Computed values

compound; space group; system; functional; remark; result
a-InGaZnO4; -; "Ga atom (neighbours O at 1.85, 1.85 and 1.86 Å; H at 1.61 Å; nearest metal Zn at 2.81 Å; 1.61 Å from the defect) at an O vacancy holding one H (charge +1; as H on metal; the missing O was bonded to 2 Ga and 2 Zn; nearest metals Zn at 1.7 Å, Ga at 1.7 Å, Ga at 2.3 Å, Zn at 2.6 Å and Zn at 3.6 Å)"; HSE06 on r²SCAN geometries; "such values missed their lab check; a learned potential made the glass"; "C_Q (e²qQ/h) of ⁷¹Ga -11.4 MHz; EFG tensor asymmetry 0.83"
Os + Bi system (two neutral atoms in free space); -; lowest-lying state found, classical elastic scattering, repulsive part of the interaction, vs. relative kinetic energy; scalar-relativistic CCSD(T); "not checked against measurements; less sure, as one determinant describes the pair poorly"; "diffusion cross-section Q⁽¹⁾ at E = 100 eV 6.14 Å²; diffusion cross-section Q⁽¹⁾ at E = 300 eV 4.07 Å²"
otherwise H-covered Si(110); -; "reaction SiHCl3(g) → SiHCl2* + Cl* (dissociative adsorption; SiHCl2 goes to the Ge atom and Cl to the Si atom) at two bonded surface atoms (bare Si and bare Ge), 1.25 nm² cell"; RPBE//r²SCAN+rVV10; not checked against measurements; "adsorption energy of the reactant before it reacts (negative values mean binding) 0.25 eV; energy of the product relative to the separated reactants -0.94 eV"
polar orthorhombic (Pca21) HfO2 with Ni on 6.25% of the cation sites and compensating vacancies on 3.12% of the O sites; -; stress-free, one quasi-random Hf30Ni2O62 cell, single domain, axis 1 the long one and 3 along the polarization as counted from fluorite; LDA; "not checked against measurements; the gap is narrow, which makes responses unsure"; "elastic modulus C11 386 GPa; elastic modulus C22 385 GPa; elastic modulus C33 396 GPa; elastic modulus C23 140 GPa; elastic modulus C13 132 GPa; elastic modulus C12 160 GPa"
dissociative attachment process e + TeF2 → F + TeF⁻ in the gas phase; -; -; r²SCAN-D4//ωB97X-D3(BJ); not checked against measurements; thermochemical threshold at 0 K 1.58 eV
a free-standing (111) film of 2 cation layers cut from monoclinic (P21/c) Hf0.5Zr0.5O2; -; Hf and Zr in alternate planes, with 4 H2O taken up on each face per 49 Å² cell; r²SCAN+rVV10; this method missed its lab check; "surface energy per unit area (mean of both faces, relative to the crystal and free H2O at 0 K) -0.17 J/m2; E_ads per H2O on the clean slab (negative if exothermic) -1.353 eV"
heavily Ga-doped Si3Ge (P-4m2) with 1.04% substitution on the Si sublattice (3.8×10²⁰ cm⁻³); -; ordered alloy, periodic array of neutral dopants, site beside 2 Si and 2 Ge, at the undoped r2SCAN lattice, site symmetry mm2, no spin-orbit coupling; r2SCAN; "the same calculation in HSE06 missed its lab check; another form is close in energy, and other methods may prefer it"; "optical effective mass of holes m*_opt 0.331 m0; Drude plasma frequency 1.25 eV"
wurtzite AlN with Zn on 8.33% of the cation sites and Zr on 8.33% of the cation sites; -; stress-free, one quasi-random Al40Zn4Zr4N48 cell, single domain; LDA; not checked against measurements; "stress-form piezoelectric constant (e33) 1.94 C/m2; stress-form piezoelectric constant (e31) -0.73 C/m2; stress-form piezoelectric constant (e15) -0.37 C/m2; e31,f piezoelectric coefficient of a substrate-clamped film -1.50 C/m2"
otherwise hydrogen-saturated 2×1 silicon (001) surface; -; band of the antisymmetric Si-H stretch of SiH3 bonded to Si (2 modes per cell) at the reacting site after the step Si2H6(g) → Si2H5* + H* (at the two atoms of one dimer (bare Si and bare Ge)), simulation cell of 2.4 nm²; r²SCAN+rVV10; the product may have lower forms; "bond length averaged over the stretching bonds 1.485 Å; Cartesian force constant of the bonded pair projected onto the bond axis 16.6 eV/Å²"
reaction Al(iPr-amd)(C2H5)* → Al(iPr-amd)* + C2H5* on Al/Ni-terminated NiAl(110); -; iPr-amd: N,N'-diisopropylacetamidinate; RPBE//rev-vdW-DF2; this method puts whole depositions too far uphill; energy change of the surface reaction, each species adsorbed on its own -0.15 eV
a-HfO2 with a surface OH coverage of 6.7 per nm²; -; "(cyclopentadienyl)tris(dimethylamido)hafnium adsorbed on a full inhibitor layer of butylphosphonic acid (bound by BuPO3H2 + OH* → PC4H10O3* + H2O; 3.3 per nm²), less one molecule per cell,, surface cell area 1.19 nm², p = 10 Pa"; transition-state theory on ωB97M-V//r²SCAN+rVV10; "not checked against measurements; one patch of a glass that a learned potential made; with estimated vibrations"; base-10 logarithm of the equilibrium fractional coverage of the intact adsorbate at 250 °C, without reactions -3.3
Cu on Zr's site in amorphous Zr61Ni39; -; mean over sites; PBEsol on r²SCAN geometries; "not checked against measurements; a learned potential made the glass; only 2 sites gave a value"; ΔE_sub, reference: bulk Cu, bulk Zr 0.76 eV
homogeneous gas reaction in which RhCl(CO)2 and SiH2I2 swap ligands to yield RhI(CO)2 and SiH2ClI; -; -; PBE0-D3(BJ)//ωB97X-D3(BJ); "not checked against measurements; the saddle lies below the separated products"; H(TS) − H(separated reactants) at 298 K on the singlet (S = 0) surface -68.1 kJ mol⁻¹
amorphous SiO2 with 4.1 OH per nm²; -; inhibitor layer of 1-hexene (bound by BuCHCH2 + H* → C6H13*), 1.45 nm² cell; rev-vdW-DF2//r²SCAN+rVV10; "r2SCAN+rVV10 missed its lab check on layers' densities and losses; one patch of a glass that a learned potential made; the slab has a lower form; this layer may not form"; maximum coverage before sites run out or added molecules gain over 0.6 eV less than the first 3.4 molecules per nm²
the reaction Al(C2H5)2(hfac)* → Al(C2H5)(hfac)* + C2H5* on Al-terminated θ-CuAl2(001); -; hfac: hexafluoroacetylacetonate; RPBE//rev-vdW-DF2; the barrier may be too low, as DFT didn't follow the whole path; "energy barrier for the surface reaction from the adsorbed initial state 0.56 eV; apparent activation barrier, referenced to the gas-phase reactant 0.02 eV"
tetragonal (P42/nmc) Hf0.5Zr0.5O2 with Y on 12.5% of the cation sites and compensating vacancies on 3.12% of the O sites; -; clamped to the polar phase's (111) plane at +2% biaxial strain, in its own lowest orientation, one quasi-random Hf14Zr14Y4O62 cell; HSE06 on r²SCAN+rVV10 geometries; "not checked against measurements; the tetragonal cell is distorted, and is tetragonal only on average"; calculated E_g (counting any defect levels) 5.42 eV
single Ru adatom on the Mo(110) surface whose outermost layer is one-quarter Co; -; -; PBEsol; the added element's arrangement is assumed; "shortest distance to an Mo atom at the transition state of the lowest-barrier hop 2.26 Å; transition-state height above the clean surface's topmost atom, for the lowest-barrier hop 1.77 Å; Bader charge at the transition state of the lowest-barrier hop -0.46 e; Hirshfeld spin moment (absolute value) of the diffusing adatom at the top of the lowest hopping barrier 0.03 Bohr magnetons"
β-Si3N4(0001) termination carrying 6.0 NH2 + 6.0 NH per nm²; -; "O atom (in a molecule with no bond to the surface; bonded to H and C; donating an H bond to N) of intact adsorbed acetic acid, θ = 0.67 nm⁻²"; r²SCAN ΔSCF on r²SCAN+rVV10 geometries; its lab check passed, but had no case like this; O 1s BE (vs. E_vac of the adsorbate-free surface, one-point calibration to experiment) 536.78 eV
gaseous AuCl(N2); -; -; PBE0-D3(BJ); -; "molecular dipole 4.24 D; HOMO energy, E_HOMO -8.06 eV; calculated ΔE_HOMO-LUMO 5.79 eV; zero-point vibrational correction 24.4 kJ mol⁻¹; absolute entropy at 298 K (standard state) 302 J/(mol K); calculated harmonic wavenumber of the strongest IR absorption band 2417 cm^-1"
F⁻ production by DEA to gas-phase PtOF with PtO as the neutral fragment; -; -; PBE0-D3(BJ)//ωB97X-D3(BJ); "not checked against measurements; a ground state's spin is unsure"; thermochemical threshold at 0 K 0.68 eV
dissociative electron attachment to gas-phase RuS yielding S⁻ and Ru; -; -; CCSD(T)//ωB97X-D3(BJ); "not checked against measurements; an atom's spin-orbit lowering may be too small"; thermochemical threshold at 0 K 1.96 eV
Ru(0001)-(2×2) with 0.25 ML of O in hcp sites; -; "surface O atom (bonded to 3 Ru, and to Mo of the adsorbate; 0.3 Å above the adsorbate-free surface's top heavy atom) beside intact adsorbed MoO2Cl2, θ = 0.99 nm⁻²"; r²SCAN ΔSCF on r²SCAN+rVV10 geometries; "its lab check passed, but had no case like this; at best metastable, as a reacted form is lower"; O 1s core-level binding energy (CLBE, Fermi-level reference, aligned to one measured peak) 530.50 eV
Ge (Fd-3m) with Te on 1.56% of the Ge sites (6.8×10²⁰ cm⁻³); -; periodic array of neutral dopants, at the undoped r2SCAN lattice, no spin-orbit coupling, conduction band edge taken at L; HSE06 on r²SCAN geometries; not checked against measurements; "conduction valley offset ΔE_Γ from the band edge (undoped host) -0.042 eV; change in Γ-valley energy upon doping, measured from the conduction band edge 0.053 eV; Δ-valley energy at 0.81 Γ–X relative to the CBM (undoped) 0.322 eV; doping-induced change in the Δ-valley energy (k = 0.81 ΓX) relative to the conduction band edge -0.071 eV"
amorphous In-Ga-Zn oxide (In:Ga:Zn = 1:3:2); -; "O atom (bonded to 2 Ga and 1 Zn; 2.76 Å from the defect) at an O vacancy (charge +2; the missing O was bonded to 1 In and 2 Ga; nearest metals Ga at 2.3 Å, In at 2.3 Å, Ga at 2.8 Å, Ga at 3.2 Å and Ga at 3.2 Å)"; r2SCAN; "such values missed their lab check; a learned potential made the glass"; "electric quadrupole coupling constant C_Q of the O-17 nucleus 6.00 MHz; EFG tensor asymmetry 0.22"
bare AlN(10-10); -; ordered monolayer of the thiol C12H26S (R-SH → RS* + H*, R = dodecyl, H* on a surface anion), 2.59 molecules per nm², 2 per cell; optB88-vdW on rev-vdW-DF2 geometries; "this kind of calculation missed its lab check; such changes were mostly too negative"; surface-dipole contribution to the work function change on coating (vacuum-level step, no band bending) -0.69 eV
fcc copper; -; W–vacancy pair moving on the Cu sublattice, path: the lowest for long-range travel; RPBE; "a rival form or path lies close; the same calculation in PBEsol missed its lab check"; "migration volume (positive if pressure raises the barrier) -1.2 Å³; lowest slope of migration energy vs. tensile biaxial strain in the (111) plane among hop orientations -10 meV/%; dE_m/dε for in-plane biaxial strain, (111) plane (ε > 0 in tension, max. over orientations) 35 meV/%; (∂E_m/∂ε)_min over orientations, uniaxial stress along [100], tension positive -75 meV/%; highest change in migration barrier per unit tensile strain over all orientations, uniaxial stress along [100] 40 meV/%"
monoclinic (P21/c) HfO2 with Nd on 12.5% of the cation sites and compensating vacancies on 3.12% of the O sites; -; stress-free, one quasi-random Hf28Nd4O62 cell; HSE06; -; "mean static dielectric constant at fixed strain 17.6; smallest principal component of the clamped static dielectric tensor 15.3; intermediate principal value of the clamped static dielectric tensor 17.9; largest eigenvalue of the static dielectric tensor at fixed strain 19.5"
lead sulphide; Fm-3m, #225; slip by 1/2[1-10] on the (110) plane; LDA on r²SCAN geometries; "not checked against measurements; the crystal is soft or unstable, so it depends on the cell's height"; γ_us (normal relaxation only) 499 mJ/m²
3-atom Co cluster on the bare, p(2×2)-reconstructed Ge(100) surface with buckled dimers; -; lowest-energy configuration found, surface reaction allowed; PBEsol; "the same calculation in r2SCAN+rVV10 missed its lab check; an atom lies within the surface; may include a change of the surface itself; it reacts with the surface, and a lower structure may well be missing"; energy gain per atom on clustering of isolated adatoms (positive if clustering is favorable) 0.61 eV
second intermediate state on the reaction path for Si–O bond rupture by HF in water-solvated Si(OH)F2-OSiH3 (cluster model for SiO2); -; "3 further explicit waters, etchant at 1 mol/L, associative path; at this point: adduct"; ωB97M-V/SMD//B3LYP-D4; -; "Si–O(leaving group) Wiberg bond index 0.39; partial charge on the central Si from IAO population analysis 2.03 e; IAO atomic charge on the departing O atom -0.86 e"
uncharged aqueous species [Au(CH2N5)(H2O)]; -; "linear, singlet, ligand bound by 1 ring N; ligand, in any protonation state: 5-aminotetrazolate"; B3LYP-D4/C-PCM with no outer waters; -; "Au–N(ring) bond length 1.999 Å; length of the Au–O(aqua) bond 2.090 Å"
gas-phase reaction Ni(CH2CHCH2)Cp → Ni + cyclo[CH(CH2CHCH2)CHCHCHCH]; -; -; transition-state theory on ωB97M(2)//PBE0-D3(BJ) with Lindemann falloff; "the same calculation in ωB97M-V missed its lab check on main-group rates; the saddle lies below the separated products; far from the other functionals; a ground state's spin is unsure; the products need a change of spin"; upper bound on the rate constant as log10(k/s⁻¹), 300 °C, 100 Pa N2 -28.2